Simulation summary

| Formula | System | Theory | Remark | Result |
|---|---|---|---|---|
| clean W(110) | reaction HfCpCl3 → C5H4Cl3Hf* + H* (by C-H scission; HfCpCl3 = trichloro(cyclopentadienyl)hafnium) at a full inhibitor layer of butanethiol (bound by BuSH → C4H9S* + ½ H2; 6.1 per nm²), 1.48 nm² supercell, gas pressure 10 Pa | transition-state theory on optB88-vdW//r²SCAN+rVV10 | not checked against measurements; from a constrained structure, not a true saddle; the inhibitors move aside, over an unknown barrier; with estimated vibrations | log10 of the rate constant of the reaction from the adsorbed state in s⁻¹ (250 °C) -41.7 |
| clean Cu(111) | reaction [C6H6N]* + Ru(dmpd)2 → dmpd* + [C6H6N]Ru(dmpd) (Ru(dmpd)2 = bis(2,4-dimethylpentadienyl)ruthenium) at a full inhibitor layer of aniline (bound by aniline → C6H6N* + ½ H2; 5.4 per nm²), 1.48 nm² supercell, gas pressure 10 Pa | transition-state theory on rev-vdW-DF2//r²SCAN+rVV10 | not checked against measurements; a surface atom is drawn up, over an unknown barrier; an inhibitor lifts off the surface, over an unknown barrier; from a constrained structure, not a true saddle; with estimated vibrations | log10 of the rate constant of the reaction from the adsorbed state in s⁻¹ (250 °C) -16.0 |
| amorphous SiO₂ with 4.1×10¹⁴ OH/cm² | reaction Ru(tmm)(CO)3 → Ru(tmm)(CO)2* + CO (Ru(tmm)(CO)3 = tricarbonyl(trimethylenemethane)ruthenium) at a full inhibitor layer of octylphosphonic acid (bound by OctPO3H2 + OH* → PC8H18O3* + H2O; 4.1 per nm²), less one molecule per cell,, 1.45 nm² supercell, gas pressure 10 Pa | transition-state theory on rev-vdW-DF2//r²SCAN+rVV10 | not checked against measurements; a higher saddle may lie on the way; from a constrained structure, not a true saddle; one patch of a glass that a learned potential made; the reference layer relaxed to a lower form; the slab has a lower form; with estimated vibrations | log10 of the rate constant of the reaction from the adsorbed state in s⁻¹ (250 °C) -12.0 |
| clean Ru(0001) | reaction [C6H12BO2]* + Ru(tmm)(CO)3 → [C6H12BO2]Ru(tmm)(CO)2* + CO (Ru(tmm)(CO)3 = tricarbonyl(trimethylenemethane)ruthenium) at a full inhibitor layer of pinacolborane (bound by HBpin → BC6H12O2* + ½ H2; 2.5 per nm²), 1.57 nm² supercell, gas pressure 10 Pa | transition-state theory on optB88-vdW//r²SCAN+rVV10 | not checked against measurements; a structure isn't fully relaxed; from a constrained structure, not a true saddle; with estimated vibrations | log10 of the rate constant of the reaction from the adsorbed state in s⁻¹ (250 °C) -18.3 |
| clean Mo(110) | reaction Mo(PhEt)2 → Mo(PhEt)* + PhEt* (Mo(PhEt)2 = bis(ethylbenzene)molybdenum) at a full inhibitor layer of butylphosphonic acid (bound by BuPO3H2 → PC4H10O3* + ½ H2; 5.9 per nm²), less one molecule per cell,, 1.54 nm² supercell, gas pressure 10 Pa | transition-state theory on optB88-vdW//r²SCAN+rVV10 | not checked against measurements; a structure isn't fully relaxed; a surface atom is drawn up, over an unknown barrier; from a constrained structure, not a true saddle; its electronic state is in doubt; the inhibitors move aside, over an unknown barrier; the reference layer relaxed to a lower form; with estimated vibrations | log10 of the rate constant of the reaction from the adsorbed state in s⁻¹ (250 °C) -68.8 |
| bare Co(0001) | reaction CoCp2 → Co(C5H5)* + C5H5* (CoCp2 = bis(cyclopentadienyl)cobalt) at a full inhibitor layer of acetic acid (bound by AcOH → C2H3O2* + ½ H2; 6.8 per nm²), less one molecule per cell,, 1.47 nm² cell, gas at 10 Pa | transition-state theory on optB88-vdW//r²SCAN+rVV10 | not checked against measurements; a structure isn't fully relaxed; from a constrained structure, not a true saddle; its electronic state is in doubt; the inhibitors move aside, over an unknown barrier; with estimated vibrations | log10 of the rate constant of the reaction from the adsorbed state in s⁻¹ (250 °C) -29.6 |
| amorphous HfO₂ with 6.7×10¹⁴ OH/cm² | reaction Si2H6 → SiH2(SiH3)* + H*, 1.19 nm² supercell, gas pressure 10 Pa | transition-state theory on HSE06-D3(BJ)//r²SCAN+rVV10 | r2SCAN+rVV10 missed its lab check on sticking probabilities; a lower path may exist; one patch of a glass that a learned potential made; other bonds change too; the saddle may be that of another motion; with estimated vibrations | log10 of the rate constant of the reaction from the adsorbed state in s⁻¹ (250 °C) 3.0 |
| amorphous Al₂O₃ with 7.2×10¹⁴ OH/cm² | reaction O-[C10H23Si]* + MoO2Cl2 → O-MoOCl2(O[C10H23Si])* at a full inhibitor layer of (dimethylamino)dimethyl(octyl)silane (bound by SiMe2(nOct)(NMe2) + H* → SiC10H23* + C2H7N; 2.7 per nm²), 1.11 nm² supercell, gas pressure 10 Pa | transition-state theory on rev-vdW-DF2//r²SCAN+rVV10 | not checked against measurements; an unconfirmed saddle; one patch of a glass that a learned potential made; the slab has a lower form; with estimated vibrations | log10 of the rate constant of the reaction from the adsorbed state in s⁻¹ (400 °C) 0.1 |